First-principles data

| formula | space group | system | method | electron affinity χ [eV] |
|---|---|---|---|---|
| Ga4SiO8(110) surface | #12 | 8.5 Å thick | hybrid DFT (HSE06) | 4.5 |
| Na4AgCl5 | R-3m | (11-20) surface, 4.0 Å film | hybrid DFT (HSE06) | 2.1 |
| Mo3Re2S10 | #8 | atomically thin sheet, 2L | r2SCAN+D3(BJ) | 4.4 |
| TaWO4(100) surface | #31 | 5.5 Å thick | DFT (r2SCAN) | 3.8 |
| Rb2GeClBr3 | Immm | (100) surface, 10.3 Å film | DFT (r2SCAN) | 3.1 |
| Pb4CdSTe4(11-20) surface | #166 | 6.6 Å thick | hybrid DFT (HSE06) | 4.2 |
| Cs3IrH6(110) surface | #225 | 9.5 Å thick | DFT (LDA) | 2.0 |
| InAl2P2Sb | P3m1 | (11-20) surface, 6.1 Å film | DFT (LDA) | 4.9 |
| BaNiF4(010) surface | #36 | 7.2 Å thick | DFT (r2SCAN) | 4.1 |
| BaSrTe2(11-20) surface | #160 | 9.4 Å thick | r2SCAN+D4 | 2.2 |
| Ga3N2P(10-10) surface | #157 | 5.1 Å thick | hybrid DFT (HSE06) | 4.1 |
| PbCdZn2Se4(100) surface | #82 | 15.3 Å thick | HISS | 3.4 |
| TaTe4I | #2 | atomically thin sheet, number of layers: 1 | r2SCAN+D3(BJ) | 4.6 |
| Hg3ZnSe2Te2(11-20) surface | #160 | 11.0 Å thick | DFT (r2SCAN) | 4.5 |
| Sc4S5Se(010) surface | #12 | 7.4 Å thick | rev-vdW-DF2 | 4.8 |
| HgZnSeTe(100) surface | #31 | 4.3 Å thick | DFT (PBEsol) | 3.6 |